YInH6O6 (P-6)
functional: AM05
remark: doubtful
direction-averaged hole mass m_h (harmonic mean): 1.131 m_0

Sc2AlInO6 (R3)
functional: PBE
remark: doubtful: it includes the strain energy of another functional's geometry
ScInO₃–ScAlO₃ mixing energy (R3c endmembers as reference): 22.00 meV per atom